DFT results

With DFT (PBEsol), we obtain for Au-site Hg in AuCuSn2 [P-3m1] (doped with 11.1% mercury) a length of lattice vector a of 4.252 Å, a c of 5.236 Å, a mean dopant–neighbour distance over the 8 closest atoms of 2.850 Å and a ΔV/V (per-atom volumes) of 1.028 %. With DFT (r2SCAN), we obtain for Al substituting for Si in willemite-II Si3N4 [I-43d] (1 in 12) a length of lattice vector a of 6.474 Å, a mean dopant–neighbour distance over the 4 closest atoms of 1.855 Å and a ΔV/V (per-atom volumes) of 1.526 %. Calculations on Y2ScInN4 [P4mm] with DFT (PBEsol) yield a length of lattice vector a of 3.351 Å, a c of 9.384 Å, a mass density of 6.204 g/cm3, a mean nearest-neighbor separation of 2.273 Å and a minimum atomic pair distance r_min of 2.226 Å. With DFT (PBE), we obtain for spinel cadmium gallate [Fd-3m] a length of lattice vector a of 8.754 Å. As measured, it has a = 8.57 Å (spinel). With PBE+D3(BJ), we obtain for ZrNbMo2S8 [P3m1] a length of lattice vector a of 3.280 Å and a c of 23.96 Å. Calculations on MgSiO3 (magnesium metasilicate) [C2/m] with DFT (PBEsol) yield a length of lattice vector a of 10.69 Å, a b lattice parameter of 2.801 Å and a c of 6.327 Å. With PBE+D3(BJ), we obtain for WMo2S3Se3 [Cm] a length of lattice vector a of 12.46 Å, a b lattice parameter of 3.217 Å, a c of 9.653 Å, a mass density of 7.102 g/cm3, a mean nearest-neighbor separation of 2.444 Å and an interaxial angle β in the conventional cell of 121.1 deg. With PBE+D3(BJ), we obtain for NbMoSe4 [P-6m2] a length of lattice vector a of 3.363 Å and a c of 12.28 Å.